Calculated properties

Calculations on barium hafnium sulfide (R-3c) with WC yield a theoretical band gap of 1.09 eV.

As measured, BaSnO3 (cubic) has a band gap of 2.95 eV (single crystal, indirect, undoped, optical absorption). Calculations on barium stannate (R-3) with HSE yield a theoretical band gap of 4.41 eV.

With r2SCAN-L, we obtain for Sc3AgAl2 (P4/mmm) a theoretical band gap of 0.00 eV.

With AM05+SOC, we obtain for Heusler TiCo2Al (Fm-3m) a theoretical band gap of 0.00 eV.

Calculations on Si2GeSn (R-3m) with HSE (remark: doubtful) yield a theoretical band gap of 0.35 eV.

Calculations on Y2ScCu3O6 (C2/m) with HSE yield a theoretical band gap of 3.77 eV.

With HSE, we obtain for CsMg2Hg2As3 (Pmmm) a theoretical band gap of 0.64 eV.

Calculations on TaPt3 (Pm-3m) (on the lattice of TaRu3) with HSE yield a theoretical band gap of 0.00 eV.

As measured, Y2C (R-3m) has a band gap of 0 eV (metallic, no gap). Calculations on Y2C (P-3m1) with HSE yield a theoretical band gap of 0.00 eV.

Calculations on Cd3Mg2S4Se (R3m) with DD-RSH-CAM+SOC yield a theoretical band gap of 2.57 eV.

With LDA, we obtain for Cd5OS4 (I-4m2) a theoretical band gap of 0.60 eV.

With HSE, we obtain for Li2MgZnH6 (R3) (at 6 GPa) a theoretical band gap of 3.95 eV.